Calculated properties

With GLLB-SC, we obtain for a 2D form of 3R-molybdenum(IV) selenide (2L) an electron effective mass of 0.70 m0.
With PBE0@PBE, we obtain for a 2D form of γ-indium(II) selenide (layer count 1) a valence band maximum below the vacuum level of 6.82 eV.